Formula & Symmetry & System & Functional & Remark & Result \\
\hline
tetragonal CaWO$_4$ & - & - & HISS & - & calculated band gap E$_g$ 6.49 eV \\
ScHBr$_2$ & P6$_3$/mmc, no. 194 & - & r2SCAN+D3(BJ) & without LO-TO splitting & maximum zone-center phonon frequency (no LO-TO splitting) 1074 cm⁻¹ \\
BaAu2In2 & I4/mmm & - & HSE12s & - & second-order elastic constant C$_{33}$ 75.55 GPa; second-order elastic constant C$_{44}$ 27.81 GPa; Hill-averaged Poisson ratio 0.341; v$_L$ (polycrystal) 2.889 km s⁻¹; transverse elastic wave velocity in the polycrystal 1.419 km s⁻¹; Debye temperature Θ$_D$ from the average sound velocity 158.9 K \\
Ru3Si & P4/mmm & - & PBEsol & - & length of lattice vector a 2.799 Å; unit-cell edge length c 6.569 Å; mass per unit volume 10.69 g/cc; nearest-neighbor distance averaged over all atoms 2.516 Å \\
Sc$_3$Ru$_2$Ni & Cmmm, no. 65 & - & PBEsol & - & electronic DOS in a window of about ±0.2 eV centered on the Fermi energy 0.455 states/eV per atom; G$_H$ 63.94 GPa; polycrystalline Young's modulus (Hill) 167.2 GPa; direction-averaged Drude plasma frequency 5.093 eV; directionally averaged resistivity–mean free path product 11.90 10⁻¹⁶ Ω m²; Hill-averaged Poisson ratio 0.307 \\
SrLaAg$_2$Ga$_2$ & P$\bar{3}$m1, no. 164 & uniaxially strained by +2.4% along [11$\bar{2}$0] & PBEsol & - & V/N 24.1 Å³/atom \\
Ca$_2$ZrFeO$_6$ & Fm$\bar{3}$m, no. 225 & - & PET-OMat-S (machine-learned potential) & - & V/N 12.6 Å³/atom \\
Mg3In2O6 & R3m & - & PBEsol & - & compression modulus 129 GPa \\
Ga$_3$P$_2$As & Pmm2, no. 25 & at the lattice parameters of In$_3$P$_2$As & r²SCAN & - & nearest-neighbor distance averaged over all atoms 2.566 Å; average nearest-neighbor distance at the 4-coordinate Ga site 2.587 Å \\
BaTiMnP$_2$O & Pmmm, no. 47 & - & r²SCAN & doubtful: two programs disagree under PBEsol & lattice parameter b 4.100 Å \\
SrNiAu$_2$ & R3m, no. 160 & - & PBEsol & - & electronic DOS in a window of about ±0.2 eV centered on the Fermi energy 0.511 states/eV per atom; avg. Fermi velocity v$_F$ 5.430 10⁵ m/s; G$_H$ 23.77 GPa; polycrystalline Young's modulus (Hill) 63.43 GPa; second-order elastic constant C$_{11}$ 131.8 GPa; second-order elastic constant C$_{12}$ 56.38 GPa \\
Mg$_4$Te$_3$Se & Amm2, no. 38 & - & r²SCAN & - & mass per unit volume 3.506 g/cc; nearest-neighbor distance averaged over all atoms 2.689 Å; length of lattice vector a 4.543 Å; lattice parameter b 10.96 Å; unit-cell edge length c 10.64 Å; average nearest-neighbor distance at the 4-coordinate Mg site 2.744 Å \\
InAlS$_3$ & R3m, no. 160 & ε$_{biax}$ = +0.75% in the (0001) plane & vdW-DF2 & - & V/N 24.9 Å³/atom \\
KY$_2$BiO$_6$ & R3, no. 146 & at p = 8 GPa & r²SCAN & - & length of lattice vector a 5.763 Å; unit-cell edge length c 15.12 Å; mass per unit volume 5.977 g/cc; nearest-neighbor distance averaged over all atoms 2.158 Å; average nearest-neighbor distance at the 6-coordinate Y site 2.255 Å \\
InGaAl2P4 & P-42m & +0.8% uniaxial strain along [001] & r²SCAN & - & lowest optical phonon frequency at Γ (imaginary shown as negative) 88.84 cm⁻¹ \\
1T-PtS$_2$ & - & - & optB88-vdW & - & lowest optical phonon frequency at Γ (imaginary shown as negative) 286.4 cm⁻¹ \\
YRh$_3$Ga$_2$ & P6/mmm, no. 191 & - & HSE06 & doubtful & electronic DOS in a window of about ±0.2 eV centered on the Fermi energy 0.409 states/eV per atom \\
K$_3$BAs$_2$ & C2/c, no. 15 & - & WC & - & calculated band gap E$_g$ 1.40 eV \\
SrSeO4 & I41/a & -2.25% biaxial strain in the (001) plane & PBEsol & - & lowest optical phonon frequency at Γ (imaginary shown as negative) 97.91 cm⁻¹; mean high-frequency relative permittivity 3.236; polarization-averaged long-wavelength refractive index 1.799; n$_e$ − n$_o$ -0.013 \\
Zn2HgSe2Te & Cm & - & r²SCAN & - & length of lattice vector a 7.270 Å; lattice parameter b 4.203 Å; unit-cell edge length c 10.49 Å; mass per unit volume 6.390 g/cc; nearest-neighbor distance averaged over all atoms 2.539 Å; average distance between Zn and its 4 nearest neighbours 2.534 Å \\
YZr$_2$N$_3$ & I4/mmm, no. 139 & ε$_{biax}$ = -0.5% in the (001) plane & SevenNet-0 (machine-learned potential) & - & lowest optical phonon frequency at Γ (imaginary shown as negative) 125.9 cm⁻¹ \\
MgSnS$_3$ & R$\bar{3}$, no. 148 & - & rVV10 & - & compression modulus 66 GPa \\
Zr2N & P-3m1 & - & HSE06 & - & ΔE$_f$ -1.31 eV atom⁻¹ \\
SnC$_7$ & P$\bar{4}$3m, no. 215 & - & AM05+SOC & - & orientationally averaged effective hole mass (harmonic average) 0.373 m₀; mixing enthalpy (reference states: C and Sn, both in space group Fd$\bar{3}$m) 1332 meV atom⁻¹ \\
RbAgCdTe2 & I-4m2 & - & PET-MAD-S 1.6+D3(BJ) (machine-learned potential) & - & lowest optical phonon frequency at Γ (imaginary shown as negative) 37.55 cm⁻¹ \\
ScInN$_2$ & R$\bar{3}$m, no. 166 & - & PBEsol & - & calculated direct gap E$_g$,dir 1.447 eV \\
TaHf$_3$C$_4$ & Pm$\bar{3}$m, no. 221 & - & HSE06 & - & calculated band gap E$_g$ 0.00 eV \\
Mg$_2$CdTi$_3$Ru$_3$Ir$_3$ & Imm2, no. 44 & - & PBEsol & - & compression modulus 206 GPa \\
BiSbO3 & Pna21 & - & PBEsol & - & lowest optical phonon frequency at Γ (imaginary shown as negative) 33.25 cm⁻¹; mean high-frequency relative permittivity 5.700; polarization-averaged long-wavelength refractive index 2.388 \\
2H delafossite AgAlO$_2$ & - & ε$_{biax}$ = +1.5% in the (11$\bar{2}$0) plane & PBEsol & - & strain energy 6.348 meV atom⁻¹; mean in-plane stress σ$_∥$ (positive = tensile) 6.012 GPa \\
VCo3Al2 & P4/mmm & - & r2SCAN+rVV10 & - & ΔE$_f$ -0.42 eV atom⁻¹ \\
Zr$_2$Pd$_4$HgAu & Cmmm, no. 65 & - & PET-OMAD-S (machine-learned potential) & - & V/N 16.7 Å³/atom \\